Computed values

When Na₂O₆IBr [P2₁] is calculated with GGA-PBE (remark: doubtful: it includes the strain energy of another functional's geometry), the excess enthalpy over a mechanical mixture of P213 NaO₃Br and P213 NaO₃I is 4.176 meV/atom.